Calculated properties

Calculations on Co2BaGe (space group No. 194) (6 GPa) with DFT (r2SCAN) (remark: doubtful) yield an orbital moment of the most magnetic element of 0.051 Bohr magnetons. Calculations on Co5Ru (space group No. 189) with r2SCAN+rVV10 (remark: doubtful) yield an orbital moment of the most magnetic element of 0.099 Bohr magnetons.